DFT results

TlCdF3 [Pm-3m] / HSE06 / theoretical smallest direct band-gap energy E_g,dir 5.52 eV / crystal density 7.05 g/cm3 / decomposition energy (negative if stable) -10 meV atom⁻¹; vs expt.: density = 7.309 g/cm³ (perovskite (cubic), 298 K, X-ray)
BaBO2Cl [P21, no. 4] / HSE06 / theoretical smallest direct band-gap energy E_g,dir 7.08 eV
tungsten nitride trichloride [P42nm, no. 102] / HSE06 / theoretical smallest direct band-gap energy E_g,dir 2.84 eV
ordered Cs0.75Na0.25Pb [Cmcm, no. 63] / HSE06 / theoretical smallest direct band-gap energy E_g,dir 1.09 eV
MnBiTe2I [C2/m, no. 12] / r2SCAN+rVV10 / theoretical smallest direct band-gap energy E_g,dir 1.27 eV
Re2Y5O12 [C2/m, no. 12] / PBE / theoretical smallest direct band-gap energy E_g,dir 0.29 eV
BaSi3O7 [C2, no. 5] / HSE06 / theoretical smallest direct band-gap energy E_g,dir 6.40 eV
2H-lead(II) iodide [P-3m1, no. 164] / HSEsol / theoretical smallest direct band-gap energy E_g,dir 2.90 eV / crystal density 5.97 g/cm3 / decomposition energy (negative if stable) -697 meV atom⁻¹; vs expt.: band gap = 2.32 eV (298 K, direct), density = 6.16 g/cm³ (specific gravity)
hafnium germanate [I41/a, no. 88] / HSE06+D3 / theoretical smallest direct band-gap energy E_g,dir 6.50 eV / crystal density 8.61 g/cm3 / decomposition energy (negative if stable) -20 meV atom⁻¹
SiOS [R-3, no. 148] / HSE06 / theoretical smallest direct band-gap energy E_g,dir 5.70 eV
Al3O3N [Ima2, no. 46] / HSE06 / theoretical smallest direct band-gap energy E_g,dir 4.73 eV
CaO [F-43m] / r2SCAN / theoretical smallest direct band-gap energy E_g,dir 4.38 eV; vs expt.: CaO (phase not stated): smallest direct gap = 6.88 eV (2 K, at X)
NdTlSe2 [R-3m, no. 166] / HSE06+D3 (remark: 4f levels left out) / theoretical smallest direct band-gap energy E_g,dir 2.39 eV
Sr2CrB2O6 [C2/m, no. 12] / r2SCAN+rVV10 / theoretical smallest direct band-gap energy E_g,dir 2.16 eV
K3AsO4 [I-43m, no. 217] / HSE06 / theoretical smallest direct band-gap energy E_g,dir 5.53 eV / crystal density 2.95 g/cm3 / decomposition energy (negative if stable) 78 meV atom⁻¹; vs expt.: K3AsO4 (phase not stated): density = 2.8 g/cm³ (298 K)
RbCoGe2O6 [P-31m] / HSE06 / theoretical smallest direct band-gap energy E_g,dir 4.83 eV
CuMgAs [Pnma, no. 62] / HSE06 / theoretical smallest direct band-gap energy E_g,dir 0.59 eV / crystal density 5.49 g/cm3 / decomposition energy (negative if stable) -57 meV atom⁻¹
Ag2Bi2SeS3 [R-3m] / HSE06 / theoretical smallest direct band-gap energy E_g,dir 2.06 eV
gamma-lithium iron(III) oxide / r2SCAN+U / theoretical smallest direct band-gap energy E_g,dir 2.58 eV
NiSrF5 [C2/m, no. 12] / r2SCAN+U / theoretical smallest direct band-gap energy E_g,dir 2.05 eV
GaNaS2 [I-42d, no. 122] / HSEsol / theoretical smallest direct band-gap energy E_g,dir 3.78 eV / crystal density 2.91 g/cm3 / decomposition energy (negative if stable) -48 meV atom⁻¹
BaHfB2O6 [R-3, no. 148] / r2SCANh / theoretical smallest direct band-gap energy E_g,dir 6.38 eV / crystal density 5.55 g/cm3 / decomposition energy (negative if stable) -37 meV atom⁻¹
MgCs3Cl5 [I4/mcm, no. 140] / HSE06 / theoretical smallest direct band-gap energy E_g,dir 5.99 eV
GaZnBS4 [I-4, no. 82] / HSEsol / theoretical smallest direct band-gap energy E_g,dir 3.82 eV / crystal density 3.55 g/cm3 / decomposition energy (negative if stable) -9 meV atom⁻¹